crystal, symmetry, system, functional, remark, WF [eV]
rock-salt ThC, Fm-3m, "(001) surface, 7.9 Å film", DFT-r2SCAN, -, 2.86
WPd4Au, Pmmm, "(110) surface, 6.8 Å film", DFT-r2SCAN, -, 5.09
ordered Sb2Se1.5Te1.5, Immm, "(010) surface, 9.1 Å film", HISS, -, 4.44
Ni2AuAgSn4, C2/m, "(010) surface, 4.1 Å film", DFT-HSE06, -, 4.53
TaCoNiSi3, R3m, "(11-20) surface, 3.9 Å film", DFT (LDA), -, 4.49
SrAu2AgZn2, P-3m1, "(10-10) surface, 7.7 Å film", optB88-vdW, -, 4.26
Fe4Al3, -, "(001) film, about 10 Å thick ({100} on the underlying cubic axes), with In for the outermost Al", DFT-r2SCAN, -, 4.00
MgYNiCu, F-43m, "(110) surface, 6.9 Å film", HISS+SOC, -, 3.24
Rb2TaCl6, Fm-3m, "(111) surface, 5.7 Å film", DFT-PBEsol, -, 3.36
MgSc2Pd3, P4/mmm, "(101) surface, 9.3 Å film", DFT-PBEsol, -, 3.51
D019 WIr3, -, "(10-11) surface, 9.7 Å film", DFT-HSE06, -, 4.82
Sr4Mg3Zn2, -, "(110)-cut slab, about 8 Å thick (on the ordered crystal's own axes), with Ga for the outermost Zn", DFT-HSE06, -, 2.75
Mg3Sc4Ru, P4/mmm, "(110) surface, 4.5 Å film", DFT-r2SCAN, -, 3.37
TiWNi2Si2, P2_1/m, "(010) surface, 9.0 Å film", DFT-r2SCAN, -, 4.68
CaPtGa2, -, "(010)-cut slab, about 10 Å thick, with Ba for the outermost Ca", DFT (LDA), -, 2.07
Zr2TiCu, P4/mmm, "(110) surface, 8.7 Å film", DFT-r2SCAN, -, 3.94
RuCo2CuAl4, I4/mmm, "(100) surface, 9.8 Å film", HSE03, doubtful, 4.86
V2MoPd, -, "(110)-cut slab, about 11 Å thick", DFT-r2SCAN, -, 4.57
Ca3PtAl3Sn2, P-62m, "(10-10) surface, 6.3 Å film", vdW-DF3-opt1, -, 3.69
Zr5TiC6, C2/m, "(100) surface, 20.8 Å film", HISS, doubtful, 4.23
LaAu2ZnAl, I-4m2, "(100) surface, 6.3 Å film", DFT-HSE06, -, 3.79
Hf4C2AsSe, P-6m2, "(11-20) surface, 6.8 Å film", DFT-HSE06, -, 3.79
NbPdSi, P-62m, "(10-10) surface, 3.7 Å film", mBEEF, -, 4.62
Pd2In3, P-3m1, "(11-20) surface, 9.1 Å film", SCAN+rVV10, -, 4.54
FrCuAs, C2/m, "(010) surface, 8.3 Å film", r²SCAN+SOC, -, 3.81
CrAs2, Cmc2_1, "(010) surface, 17.0 Å film", DFT-PBEsol, -, 4.85
VFe2Pt2, C2/m, "(110) surface, 9.5 Å film", DFT-PBEsol, doubtful, 4.87
Ba2Y2Bi2S, I4/mmm, "(100) surface, 5.2 Å film", rev-vdW-DF2, -, 2.50
La6CO5, C2/m, "(010) surface, 10.9 Å film", r²SCAN+D3(BJ)-ATM, -, 2.71
Ni4Zn, -, "(110)-cut slab, about 12 Å thick ({210} on the underlying cubic axes), with Cu for the outermost Ni", HISS, doubtful, 4.00
InAu2SnBi, C2/m, "(010) surface, 8.9 Å film", DFT-r2SCAN, -, 4.33
Ge2Si2C, Imm2, "(100) surface, 7.1 Å film", r²SCAN+rVV10, "doubtful: the cells may differ in a second way, such as a distortion that only some of them made, so their differences needn't come from the stated change", 4.50